At the level of a mean-field microkinetic model on optB88-vdW//rev-vdW-DF2 (worse than guessing on published processes), thermal ALD of CuAl2 on Al/Cu-terminated θ-CuAl2(101) from Cu(hfac)2, then Al(CH3)3, then H2 (doses: 10 Pa for 2 s then 100 Pa for 10 s then 100 Pa for 10 s, with 5 s purges, hfac: hexafluoroacetylacetonate) (remark: this model missed its lab check; the precursor already loosens a ligand as it lands; the model has no sink for the precursor's carbon, so any that stays limits growth; saturation is unsure, as dense layers rebuild the surface; no growth of CuAl2, with solid C favoured; that may be false, as this functional puts deposition too far uphill; not yet steady) shows a net Al GPC at 200 °C of -0.022 atoms/nm² and a net Cu GPC at 200 °C of -0.0092 atoms/nm².